Simulation summary

Compound, Symmetry, Case, Functional, Result
tetragonal BaCN2, -, -, G0W0@r2SCAN (with r2SCAN's spin-orbit coupling added), "calculated smallest direct gap from G0W0 with spin-orbit coupling 4.83 eV; calculated ΔEg (direct minus fundamental, SOC-corrected G0W0) 0.15 eV"
SiP2OF2, P1, "gap: HSE06, wavelength: 589, thickness: 500", "r2SCAN+rVV10 with independent particles and HSE06's gap, where absorption reaches 1 per μm", E(α = 1 μm⁻¹) 1.54 eV
YCCl, C2/m, -, r2SCAN+rVV10, energy width ΔE of the transparent range above the lowest plasmon resonance 0.02 eV; width of the photon-energy range with indefinite permittivity 2.17 eV; C* (CIE L*C*h) 15; CIELAB lightness 65; a* 0.00; b* (yellowness/blueness) 15
BHS, R3m, -, r2SCAN+rVV10, average volume per atom 12.8 Å3/atom